* reaction CuI* + Al* → AlI* + Cu* on Cu(111): rev-vdW-DF2 (remark: the saddle is only one stage's, and another may be higher; DFT didn't follow the whole path) TS Cu···I distance (bond cleavage) 2.41 Å, forming I-Al bond distance at the TS 4.03 Å, abs(ν$_{imag}$) at the TS, rigid slab 20 cm-1, q$_{ads}$(TS), net Bader charge 0.54 e, zero-point energy contribution to the forward activation barrier 0.00 eV